Simulation summary

crystal, case, method, remark, result
V_O near the SiO2/GaN interface on the polar faces of GaN, "3.6 Å into amorphous SiO2 from interface 1 (Ga face, (0001), of GaN), site bonded to 2 Si", r2SCAN, one site in one model; a metastable level in HSE06; a nearby site is lower; a lower state of another sort isn't counted; the same calculation in HSE06 missed its lab check, thermodynamic charge-state transition energy (+1/0) from the valence band top of GaN 1.57 eV
nitrogen vacancy near the interface of (0001)-oriented GaN with Al2O3, "3.5 Å into the GaN from interface 2 (N-face (000-1) GaN against Al2O3), site bonded to 4 Ga", HISS, one site in one model; a metastable level in HSE06; the same calculation in HSE06 missed its lab check, thermodynamic charge-state transition energy (+2/+1) from the valence band top of GaN 1.03 eV; thermodynamic charge-state transition energy (+1/0) from the valence band top of GaN 3.62 eV; thermodynamic charge-state transition energy (0/-1) from the valence band top of GaN 3.56 eV